We ran rev-vdW-DF2 on CH3C(CH2)CH3* on Al/Cu-terminated η2-CuAl(001), Miller indices in the b < c < a setting and found that its adsorption-induced change in zero-point energy is -0.01 eV, its adsorbate net charge from Bader charge analysis is -1.33 e, its change in work function due to adsorption of one adsorbate per 1.23 nm² is 0.16 eV and its highest adsorbate normal-mode frequency (harmonic approximation) is 2961 1/cm.